First-principles data

crystal & symmetry & functional & mean interatomic distance between hafnium and its 6 nearest neighbouring atoms [Å] \\
\hline
orthorhombic V₂TiHfO₈ & C222, orthorhombic & GGA-PBEsol & 2.046 \\
monoclinic Hf₂GeSiO₈ & C2/m, monoclinic & GGA-PBE & 2.072 \\